DFT results

compound	space group	case	theory	remark	isotropic ⁶⁹Ga hyperfine coupling a [MHz]	axial ⁶⁹Ga hyperfine coupling b (A∥ = a + 2b) [MHz]
hexagonal gallium nitride	-	nearest-neighbor Fe_Ga–F_N pair, charge +1, spin 2, about Cs symmetry, nucleus: Ga with 4 N at 1.91 to 1.96 Å, 3.22 Å from the atom with the most spin, mean of 2 alike	HSE06	the isotropic part lacks core polarization	15.3	1.10
beta-gallium oxide	-	Pd_Ga center, charge -1, spin 1, on the Ga site with 6 O at a mean 2.00 Å, about Cs symmetry, nucleus: Ga with 6 O at 1.95 to 2.10 Å, 3.1 Å from the atom with the most spin, mean of 2 alike	DD-PBE0 on HSE06 geometries	the isotropic part lacks core polarization	-9.47	0.35
zinc-blende GaAs	F-43m	N on As's site next to interstitial H, charge 0, spin 1/2, about C3v symmetry, nucleus: Ga with 4 As at 2.44 to 2.45 Å, 3.9 Å from the atom with the most spin, mean of 3 alike	HSE06	the isotropic part lacks core polarization	124	5.66